According to r2SCAN, Si₂As₂Te in Cmc2₁, no. 36 has a total magnetic moment per atom of 0.00 μ_B/atom.
According to r²SCAN+rVV10, VBrCl in P6₃mc, no. 186 has a total magnetic moment per atom of 0.00 μ_B/atom.
At the r²SCAN+rVV10 level, Cs2AgGaF6 in Fm-3m shows a total magnetic moment per atom of 0.00 μ_B/atom.
According to r2SCAN, Li₂ReIrB₂ in Fdd2, no. 43 has a total magnetic moment per atom of 0.05 μ_B/atom.
At the r2SCAN level, Li₃SbO₄ in P1̄, no. 2 shows a total magnetic moment per atom of 0.00 μ_B/atom.
At the r²SCANh level, BaCaTh2O6 in Pmc21 shows a total magnetic moment per atom of 0.00 μ_B/atom.
According to r2SCAN, Cd₂SnBi₃ in Imm2, no. 44 has a total magnetic moment per atom of 0.00 μ_B/atom.
At the PBEsol level, Pr₂CuSb₄ in P4̄m2, no. 115 (remark: 4f moments left out) shows a total magnetic moment per atom of 0.00 μ_B/atom.
At the r²SCAN+rVV10 level, Tl₂PbGeTe₄ in I4̄2m, no. 121 shows a total magnetic moment per atom of 0.00 μ_B/atom.
At the r²SCAN+rVV10 level, NbIrSi in F4̄3m, no. 216 shows a total magnetic moment per atom of 0.00 μ_B/atom.
According to r²SCAN+U, BaMnF₄ in Cmc2₁, no. 36 has a total magnetic moment per atom of 0.00 μ_B/atom.
According to HSEsol, KAuTe₂ in Pmmm, no. 47 has a total magnetic moment per atom of 0.00 μ_B/atom.
At the r2SCAN level, Th₂ONTe₂ in Immm, no. 71 shows a total magnetic moment per atom of 0.00 μ_B/atom.
According to PBE, CsBi₂F₇ in C2/c, no. 15 has a total magnetic moment per atom of 0.00 μ_B/atom.
According to r2SCAN, YZnSn in P6₃/mmc, no. 194 has a total magnetic moment per atom of 0.00 μ_B/atom.
According to PBE, HoNb₂Ru₄Ge₂ in P4/mmm, no. 123 (remark: 4f moments left out) has a total magnetic moment per atom of 0.00 μ_B/atom.